Computed values

LaBiSb [P4/nmm]
functional: r2SCAN+rVV10
ratio of the second-greatest to the greatest of the three principal plasma energies: 0.97
share of sunlight that a flat surface absorbs: 40 %
transmittance of daylight through a film 10 nm thick: 26 %
plasmonic quality −ε1/ε2 at 633 nm: 0.12
reflectance at 633 nm: 55 %
contrast of the reflectance between polarisations at 633 nm: 1 points

CaMgBi [P4/nmm]
functional: r2SCAN+rVV10
ratio of the second-greatest to the greatest of the three principal plasma energies: 1
share of sunlight that a flat surface absorbs: 59 %
transmittance of daylight through a film 10 nm thick: 45 %
plasmonic quality −ε1/ε2 at 633 nm: 0.00
reflectance at 633 nm: 33 %
contrast of the reflectance between polarisations at 633 nm: 1 points